{"compound": "Al2O3", "space_group": "C2/c, no. 15", "system": "(010) face, 11.5 Å thick", "method": "DFT-PBEsol", "electron affinity [eV]": 3.58, "experiment": "Al2O3 (phase not stated): electron affinity = 1.92 eV"}
{"compound": "BaScAuTe3", "space_group": "P21/m", "system": "(001) surface, 9.6 Å film", "method": "r2SCAN+SOC", "remark": "doubtful: it includes the strain energy of another functional's geometry", "surface energy [J/m²]": 0.27}
{"compound": "MnAg3P2O8", "space_group": "P-1, no. 2", "system": "neutral vacant silver site (5-fold site), cell size N_atoms = 42", "method": "DFT-HSE06", "calculated widest gap near the Fermi level [eV]": 2.120, "calculated gap between filled and empty levels [eV]": 2.120, "net spin moment of the cell [μB]": 11, "largest spin moment on one atom [μB]": 3.502}
{"compound": "In2CdO4", "space_group": "I41/amd, no. 141", "system": "palladium at the indium position, 1 of 8 replaced", "method": "DFT-r2SCAN", "calculated widest gap near the Fermi level [eV]": 1.365, "calculated gap between filled and empty levels [eV]": 0.000}
{"compound": "monoclinic Lu2O3", "space_group": "C2/m, no. 12", "system": "(100) face, 11.2 Å thick", "method": "CHGNet 0.3.0 (machine-learned potential)", "surface energy [J/m²]": 1.05}
{"compound": "MoIr", "space_group": "P4/mmm", "system": "(110) surface, 9.7 Å film", "method": "DFT-PBEsol", "density of states within about 0.2 eV of the Fermi level [states/eV per atom]": 0.973}
{"compound": "Al3Cu7Ca2", "space_group": "P2/m, no. 10", "method": "DFT-r2SCAN", "density of states within about 0.4 eV of the Fermi level [states/eV per atom]": 0.414}
{"compound": "NiTaGe", "space_group": "Pnma, no. 62", "system": "(001) face, 10.7 Å thick", "method": "HSEsol", "work function [eV]": 4.34}
{"compound": "CoZrSi2", "space_group": "Immm, no. 71", "system": "niobium at the zirconium position (14-fold site), 1 of 8 replaced", "method": "DFT-HSE06", "density of states within about 0.4 eV of the Fermi level [states/eV per atom]": 0.263}
{"compound": "SnAg2Ca", "space_group": "Pmmn, no. 59", "system": "(001) face, 10.6 Å thick", "method": "DFT-PBEsol", "mean distance to the nearest neighbour [Å]": 2.906, "distance between the film's outermost nuclei [Å]": 8.682, "shortest distance between two atoms [Å]": 2.795}
{"compound": "ZnMg2K3As3O12", "space_group": "C2, no. 5", "method": "MACE-MPA-0 (machine-learned potential)", "formation energy [eV per atom]": -1.95}
{"compound": "Fe5Sb4", "space_group": "I4/m", "method": "SevenNet-l3i5 (machine-learned potential)", "remark": "doubtful: it relaxed to a cell whose proportions differ from the given one's by over 8%", "formation energy [eV per atom]": 0.01}
{"compound": "NiPd3", "space_group": "I4/mmm, no. 139", "system": "manganese at the nickel position, 1 of 8 replaced", "method": "DFT-PBEsol", "density of states within about 0.4 eV of the Fermi level [states/eV per atom]": 1.489, "spin polarisation near the Fermi level [%]": -33.50, "net spin moment of the cell [μB]": 15.76, "largest spin moment on one atom [μB]": 3.785}
{"compound": "Ni5Co", "space_group": "P2/m, no. 10", "method": "DFT-r2SCAN", "net magnetic moment [μB per atom]": 0.90}
{"compound": "Mo3Ag", "space_group": "Cmmm", "system": "(010) surface, 6.5 Å film", "method": "r2SCAN+rVV10", "work function [eV]": 4.69}
{"compound": "BaOsF6", "space_group": "R-3m", "system": "(11-20) surface, 7.5 Å film", "method": "HISS", "ionization potential [eV]": 7.55}